First-principles data

crystal, symmetry, case, method, remark, result
amorphous Al2O3 with 7.2 OH per nm², -, "reaction O-H* + Mo(PhEt)2 → O-Mo(PhEt)(PhEt·H)* (Mo(PhEt)2 = bis(ethylbenzene)molybdenum) at a full inhibitor layer of aniline (bound by aniline + OH* → C6H6N* + H2O; 4.5 per nm²), 1.11 nm² cell, gas at 10 Pa", transition-state theory on r2SCAN+rVV10, "not checked against measurements; a structure isn't fully relaxed; a surface atom is drawn up, over an unknown barrier; crowded by its periodic images; from a constrained structure, not a true saddle; one patch of a glass that a learned potential made; the final products' energy is unknown; the slab has a lower form; with estimated vibrations", "log10 of the site-normalized net reaction rate in s⁻¹ at 150 °C, with competing channels neglected -107.1; log10 of the site-normalized net reaction rate in s⁻¹ at 250 °C, with competing channels neglected -87.1; log10 of the site-normalized net reaction rate in s⁻¹ at 350 °C, with competing channels neglected -73.5"
pristine W(110), -, "ordered monolayer of the alcohol C12H26O (R-OH → RO* + ½ H2, R = dodecyl), Γ = 4.04 molecules nm⁻², 2/cell", r2SCAN+rVV10 on rev-vdW-DF2 geometries, not checked against measurements, energy change per molecule on reaction of the gas with the uncoated surface (negative if energy is released) -2.59 eV; surface work function prior to functionalisation 5.01 eV
dissociative ionization of gaseous Cu(PF3) to Cu + PF3⁺ + 2 e⁻ by electron impact, -, -, r2SCAN-D4//ωB97X-D3(BJ), not checked against measurements, reaction threshold energy from thermochemistry at 0 K 11.70 eV
ZB indium phosphide, -, "lithium diffusing interstitially, path: the lowest for long-range travel, charge +1", r²SCAN, this method missed its lab check, "pressure derivative of the migration barrier, dE_m/dP 1.3 Å3; ∂E_m/∂ε_biax in the (001) plane, tensile strain positive -5 meV/%; smallest signed change in migration barrier per unit tensile strain over all orientations, uniaxial stress along [110] -9 meV/%; (∂E_m/∂ε)_max over orientations, uniaxial stress along [110], tension positive 4 meV/%"
isolated neutral K–Ca atom pair, -, "energies in the center-of-mass system, classical scattering by the repulsive branch of the lowest state identified", scalar-relativistic LDA, not checked against measurements, diffusion cross-section Q⁽¹⁾ at E = 100 eV 3.66 Å²; diffusion cross-section Q⁽¹⁾ at E = 300 eV 2.02 Å²; diffusion cross-section Q⁽¹⁾ at E = 1000 eV 0.943 Å²; diffusion cross-section Q⁽¹⁾ at E = 3000 eV 0.415 Å²
RuAl, Pm-3m, "in shear on (001) along [100], other stresses relaxed", r²SCAN, -, elastic strain energy per atom at a shear strain of 1.4% 1.1 meV per atom; elastic strain energy per atom at a shear strain of 3.5% 6.8 meV per atom; elastic strain energy per atom at a shear strain of 7% 27.0 meV per atom; elastic strain energy per atom at a shear strain of 10.5% 59.9 meV per atom; elastic strain energy per atom at a shear strain of 14% 104.3 meV per atom
alpha-quartz silica, P3_221, "(P_{Si}–O_{i}) defect complex, global-minimum configuration found for each charge state", HSE, not checked against measurements, "minimum eigenvalue of the elastic dipole tensor P(q = +1), electron chemical potential at the VBM (positive for a defect that expands the host) -3.8 eV; P_2 (principal elastic dipole components ordered P_1 ≤ P_2 ≤ P_3, positive = expansive), q = +1, E_F = E_VBM -2.5 eV; maximum eigenvalue of the elastic dipole tensor P_ij for q = +1 and E_F = E_VBM (positive = expansive) 9.5 eV"
*CH3C(C)CC(CH)CH2 + *O → *CH2C(C)CC(CH)CH2 + *OH on Ru(10-15), -, -, optB88-vdW//rev-vdW-DF2, not checked against measurements, ΔE_r (each adsorbed species calculated separately) -0.04 eV
iridium, Fm-3m, "step along [011] on the (100) surface, non-reconstructed (11 -1 1) vicinal slab, 1 ML step height, 14.9 Å terrace width", GGA-PBEsol, -, "reduction in step energy per period due to relaxation 93 meV; number of missing neighbors within 3.25 Å per step period, in excess of those of the terraces 1; period along the step edge 2.71 Å; step height h 1.92 Å"
monoclinic HfO2, P21/c, "interstitial Rh, charge +1", r²SCAN, -, ⟨q_Bader⟩ over 4 O atoms at 2.0 Å from the defect centre -1.23 e; ⟨q_Bader⟩ over 2 Hf atoms at 2.5 Å from the defect centre 2.57 e; ⟨q_Bader⟩ over 2 O atoms at 2.8 Å from the defect centre -1.35 e; ⟨q_Bader⟩ over 2 Hf atoms at 2.9 Å from the defect centre 2.64 e; ⟨q_Bader⟩ over 2 O atoms at 3.1 Å from the defect centre -1.35 e; ⟨q_Bader⟩ over 2 Hf atoms at 3.3 Å from the defect centre 2.65 e
"amorphous Si3N4 film surface with NH2 and NH site densities of 4.3 and 4.3 nm⁻², respectively", -, "reaction N-H* + MoO2Cl2 → N-MoO2Cl* + HCl at a full inhibitor layer of butanoic acid (bound by nPrCOOH + NH2* → C4H7O2* + NH3; 4.3 per nm²), less one molecule per cell,, 1.16 nm² surface unit cell, gas-phase pressure of 10 Pa", transition-state theory on rev-vdW-DF2//r2SCAN+rVV10, not checked against measurements; its edge-sharing tetrahedra may be unusually reactive; one patch of a glass that a learned potential made; the slab has a lower form; with estimated vibrations, "log10 of the site-normalized net reaction rate in s⁻¹ at 250 °C, with competing channels neglected -7.1; log10 of the site-normalized net reaction rate in s⁻¹ at 400 °C, with competing channels neglected -5.7; log10 of the site-normalized net reaction rate in s⁻¹ at 550 °C, with competing channels neglected -4.7"
"a 3-atom Ir cluster on Mo(110), with half a layer of O in threefold hollows (2×1)", -, "lowest form found, including any reaction with the surface", r2SCAN+rVV10, "this method missed its lab check; may include a change of the surface itself; it reacts with the surface, and a lower structure may well be missing", E_b = [n E_adatom/slab − E_cluster/slab − (n − 1) E_slab]/n 1.01 eV; ΔE per atom relative to bulk metal 0.76 eV; binding energy per atom relative to free atoms (positive = bound) 6.82 eV
gas-phase reaction cyclo[C(CH3)(SiH3)CHCHCHCH] → MeCp + SiH3, -, -, a collision-limit estimate on ωB97M-V//PBE0-D3(BJ) with Lindemann falloff, not checked against measurements, "log10(k_max / s⁻¹) at 300 °C in 100 Pa N2, with k_max an upper bound on the rate constant -6.1"
monoclinic (P21/c) HfO2 with Nd on 6.25% of the cation sites and compensating vacancies on 1.56% of the O sites, -, "clamped to the polar phase's (001) plane at +2% biaxial strain, in its own lowest orientation, one quasi-random Hf30Nd2O63 cell", r2SCAN+rVV10, not checked against measurements; 4f levels left out, calculated E_g (counting any defect levels) 3.9 eV
diamond (C), -, "Mn on C's site, charge -1, no free-carrier scattering, 1e20 defects/cm³", HSE06 (partly with r2SCAN force constants) + T-matrix and Boltzmann transport, "the same calculation in r2SCAN missed its lab check on dopants that give free carriers; from a small supercell, whose images affect the defect strongly", relative decrease in lattice thermal conductivity κ_L at 300 K 75 %; additional thermal resistivity at 300 K 1.1 m K/kW
"loss of one I atom from adsorbed AlFI3 to the Al/Rh-terminated RhAl(110) surface, leaving AlFI2* and I*", -, -, harmonic transition-state theory on optB88-vdW//rev-vdW-DF2, "the same calculation in rev-vdW-DF2 missed its lab check on barriers; a bond is so stretched that an adsorbate may be little more than its pieces; the barrier may be too low, as DFT didn't follow the whole path", "log10 of the reverse rate constant in s⁻¹ at 300 °C, per site at unit coverages 7.3"
"amorphous Si40O70 (SiOₓ, x = 1.75)", -, "reaction Si-Si + HF → Si-F + H-Si of one molecule with one Si-Si bond, at one 2.32 Å bond picked as typical, with the attacked Si bonded to 3 O and 1 Si, and the leaving Si to 2 O and 2 Si at angles of 106°, 106° and 117° to the bond, in the product", r2SCAN+rVV10, the glass is a bond-switching model, "separation between the attacked Si and the departing Si 3.25 Å; distance between the attacked Si and the F of the molecule 1.60 Å; F–H distance (F from the molecule, H the transferred atom) 2.29 Å; distance between the leaving-group silicon and the transferring hydrogen 1.47 Å"
anatase (titanium dioxide), -, "point defect Al_{Ti}, charge 0, spin 1/2, about Cs symmetry, nucleus: Al with 6 O at 1.85 to 1.94 Å, part of the defect, 1.94 Å from the atom with the most spin", PBEsol on HSE06 geometries, "a lower, rearranged state exists; the isotropic part lacks core polarization", isotropic hyperfine parameter a for ²⁷Al -16.5 MHz; ²⁷Al anisotropic hyperfine constant b (A∥ = a + 2b) 0.78 MHz
Al(N(CH3)2)3* → Al(N(CH3)2)2* + N(CH3)2* on the Al/Co-terminated CoAl(110) surface, -, -, r2SCAN+rVV10//rev-vdW-DF2, "the same calculation in rev-vdW-DF2 missed its lab check; the program warned about an electronic state; the barrier may be far too high, as the path may not begin at the reactant's lowest pose; the slab's lower magnetic state isn't used", energy barrier for the surface reaction from the adsorbed initial state 0.21 eV; energy of the activated complex relative to the reactant in the gas phase -2.44 eV
aqueous cleavage of the Sn-O bond of Sn(CH3)(OH)2-OSn(OH)2CH3 (a cluster model of a tin-oxo resist) by acetic acid, -, "explicit solvation by 3 further H2O, 1 mol dm⁻³ etchant, mechanism in which the metal first coordinates the new ligand", ωB97M-V/SMD//B3LYP-D4, "this method missed its lab check; the change with temperature is unreliable; rough, as its top isn't a saddle; the metal has fewer neighbors than in many solids, so may react far more easily than its film; the metal may hold too few waters; ωB97M-V's barriers on metals are below measured ones; forms with a further bridge, which can be much lower, were left out", Gibbs free energy of activation ΔG‡ at 80 °C for the greatest climb from the reactants or any previously reached minimum 21.6 kJ/mol; log10 of the per-bond transition state theory rate in s⁻¹ at 80 °C in 1 M etchant 9.7
(111) MgO/BeO superlattice in the rock-salt structure, -, "1 and 1 cation planes in turn, stress-free, space group R32, pseudocubic axes a ≤ b ≤ c", PBEsol on r2SCAN+rVV10 geometries, "not checked against measurements; the rock-salt cell is probably only metastable; the structure is a saddle, not a minimum", a-axis Born effective charge averaged over the Mg atoms 1.99 e; average Z*_bb(Mg) 1.99 e; mean Z*_cc(Mg) 1.99 e; a-axis Born effective charge averaged over the Be atoms 2.09 e; average Z*_bb(Be) 2.09 e; mean Z*_cc(Be) 2.09 e
trisilylamine adsorbed on bare Ta(110), -, "coverage 0.81 per nm², reacted: split into Si3NH3 (on Ta) and 6 × H (on Ta), 6 Si-H bonds opened", vdW-DF2, -, shortest bond length between an Si atom of the adsorbate and an Ta atom of the surface 2.58 Å
diamond cubic silicon, -, "(Au_{Si}–N_{Si}) defect complex, charge 0, C3v symmetry, local vibrational mode: the only one, 2-fold degenerate", PBEsol at r2SCAN's lattice, the ground state's spin is unsure; another spin is lower in r2SCAN, "harmonic vibrational frequency (64-site supercell, single k-point) 616 cm-1"
zirconium nitride, Fm-3m, "slip by 1/2[1-10] on (110), ε_xx = ε_yy = +2%, with x and y in the plane", r²SCAN, -, "length of the slip vector, b 3.308 Å"
PtAl2, Fm-3m, "(331) surface, outer planes as cut: Al/Al/Pt/Al at depths of 0.0/0.7/1.0/1.4 Å", r2SCAN+rVV10//rev-vdW-DF2, not checked against measurements; the surface reconstructs far from this termination, surface energy (at mid-range chemical potentials) 1.5 J/m^2
Ti-doped Σ13 (510)[001] symmetric tilt GB in fcc Cu, -, "substitutional at Cu site, 1.02 solute atoms/nm²", r²SCAN, the functionals differ on the solute's moment, Ti impurity moment 0.77 Bohr magnetons
the gas-phase dissociation Sn(GeH3)Cl3 → Sn(GeH3)Cl2 + Cl, -, -, r2SCAN-D4//ωB97X-D3(BJ), not checked against measurements, ΔE_diss(0 K) 3.61 eV
gas-phase dissociative electron attachment e⁻ + Si(NMe2)(OMe) → Si(OMe) + NMe2⁻, -, -, r2SCAN-D4//ωB97X-D3(BJ), not checked against measurements, reaction threshold energy from thermochemistry at 0 K 3.33 eV
disordered bcc W0.5Ta0.5 alloy slipped on (110) by half the Burgers vector 1/2[1-11], -, no segregation, PBEsol on r2SCAN geometries, not checked against measurements, generalized stacking fault energy 1360 mJ/m²
bixbyite In2O3, Ia-3, "Cu on In's site, on the In site with 6 O neighbours at a mean 2.19 Å, net spin 2 μB at charge 0 and 1 μB at charge -1, in a metastable form at charge 0", HISS, such values missed their lab check, "lattice relaxation energy in charge state 0, starting from the relaxed structure of charge state -1 0.96 eV; electron–phonon coupling strength (Huang–Rhys factor) in charge state 0, from the geometry of charge state -1 24; energy of the effective phonon mode at charge 0, 1D configuration coordinate for the 0/-1 transition 36 meV; lattice relaxation energy in charge state -1, starting from the relaxed structure of charge state 0 1.13 eV; electron–phonon coupling strength (Huang–Rhys factor) in charge state -1, from the geometry of charge state 0 32; energy of the effective phonon mode at charge -1, 1D configuration coordinate for the 0/-1 transition 31 meV"
A-lanthana, -, point defect Ni_{i}, r2SCAN with HSE06 band edges, a lower state may be missing; less sure for a partly filled d or f shell; r2SCAN misplaces the host's 4f levels; an unsure finite-size correction; the carriers may be the host's own; a charge may not be stable; the host's gap may be too narrow, (+4/+3) charge transition level above the VBM 0.68 eV; (+4/+3) charge transition level below the CBM 4.60 eV
the reaction cyclo[C(CH2)CHCHCHCH]* + O* → cyclo[C(CH2)CCHCHCH]* + OH* on Pt(111), -, -, r2SCAN+rVV10//rev-vdW-DF2, not checked against measurements, ΔE_r (each adsorbed species calculated separately) 0.87 eV